Calculated properties

Calculations on tetragonal ordered AlP0.5Sb0.5 in I-42d with r2SCAN yield a volume per atom of 24.6 A^3/atom.

Calculations on trigonal B2NP in P3m1 with GFN1-xTB (tight binding) yield a bulk modulus K of 218 GPa.

Calculations on monoclinic Al6Se5Te in C2/m with AM05 yield an average DOS within approximately ±0.4 eV of the Fermi level of 0.397 states/eV per atom.

With LDA, we obtain for tetragonal As4SiSnZn2 in I-42m (at a pressure of 1 GPa) (remark: doubtful: the gap is so narrow that the bands may be crossed or inverted) a computed lowest direct band-gap energy E_dir of 0.165 eV.

With PBEsol+DMFT, we obtain for rhombohedral PtS6SnTi in R3 (at a pressure of 2 GPa) a largest local d moment surviving at long times in the paramagnet of 0.000 μ_B and a maximum instantaneous local moment of a d shell of 1.400 μ_B.

With SevenNet-0 (machine-learned potential), we obtain for tetragonal AlHfPd5 in P4/mmm a Hill shear modulus of 41.90 GPa, a Young's modulus E in the Hill approximation of 115.6 GPa, a C11 of 200.1 GPa, a C12 of 140.8 GPa, a C13 of 142.2 GPa and a C33 of 194.8 GPa.

Calculations on orthorhombic Ba4S2SeTe in Pmmm (+1.5% [001] uniaxial strain, lateral dimensions fixed) with PBEsol yield a computed band gap Eg of 1.69 eV.

With r2SCAN0, we obtain for In2AlPSb2 in Cm a computed band gap Eg of 1.83 eV.